Computed values

Task: estimate the HSE06 ΔSCF on r2SCAN+rVV10 geometries result for an N atom (in C6H18N3Zr; bonded to 2 C and Zr; one of 3 alike) of the adsorbed product of the step O-H* + Zr(NMe2)4 → O-Zr(NMe2)3* + HNMe2 on hydroxylated α-Al$_{2}$O$_{3}$ (0001) facet with bridge-bonded OH at a surface concentration of 15.3/nm² (areal coverage of 0.73 per square nanometer) (remark: its lab check passed, but had no case like this; the product may have lower forms).
Answer: nitrogen 1s ionisation energy referred to the adsorbate-free surface's vacuum level after calibration against a single measured line 401.38 eV